Simulation summary

According to r2SCAN, rhombohedral Fe8Al [R-3, rhombohedral] has a net spin moment of 2.24 μB/atom.
According to HSE06, Th3OsTe2 [Pnma] has a net spin moment of 0.00 μB/atom.